{"formula": "CH₃Br(a) → CH₃(a) + Br(a) on the W(110) facet", "xc": "rev-vdW-DF2", "length of the breaking C-Br bond in the transition state [Å]": 2.53, "ν‡ (magnitude of the imaginary frequency, fixed slab) [1/cm]": 170, "q_ads(TS), net Bader charge [e]": -0.40, "ZPE correction to the forward barrier [eV]": -0.08}